[r2SCAN] SbB2O4F (space group P32) (remark: signs depend on the cell's orientation): piezoelectric charge constant (d11) = -1.0 pC/N, piezoelectric charge constant (d14) = -4.1 pC/N, piezoelectric charge constant (d15) = 14.5 pC/N, piezoelectric charge constant (d22) = -4.4 pC/N, piezoelectric charge constant (d31) = 1.8 pC/N, piezoelectric charge constant (d33) = 4.0 pC/N
[r2SCAN+U and HSE06] WCoGdNaO6 (space group P2_1) (remark: signs depend on the cell's orientation): piezoelectric charge constant (d14) = 1.1 pC/N, piezoelectric charge constant (d16) = 1.9 pC/N, piezoelectric charge constant (d21) = 1.9 pC/N, piezoelectric charge constant (d22) = 1.4 pC/N, piezoelectric charge constant (d23) = 0.8 pC/N, piezoelectric charge constant (d25) = -2.6 pC/N
[r2SCAN] Ba3MgTiWO9 (space group P63mc) (remark: signs depend on the cell's orientation): piezoelectric charge constant (d15) = -0.6 pC/N, piezoelectric charge constant (d31) = -0.3 pC/N, piezoelectric charge constant (d33) = 1.4 pC/N
[r2SCAN] Sn2Ca3O7 (space group Cmc2_1) (remark: signs depend on the cell's orientation): piezoelectric charge constant (d15) = -1.1 pC/N, piezoelectric charge constant (d24) = 0.8 pC/N, piezoelectric charge constant (d31) = -1.8 pC/N, piezoelectric charge constant (d32) = -1.4 pC/N, piezoelectric charge constant (d33) = 3.1 pC/N